Within DFT-r2SCAN, TiTa4Nb [P-3m1] is found to have a unscreened plasma energy of free electrons of 5.92 eV, a least unscreened plasma energy over polarisations of 5.82 eV, a lowest plasmon of 13.88 eV, a plasmonic quality −ε1/ε2 at 633 nm of 0.67, a sunlight absorbed by an opaque piece of 32 % and a daylight through a 10 nm film of 42 %.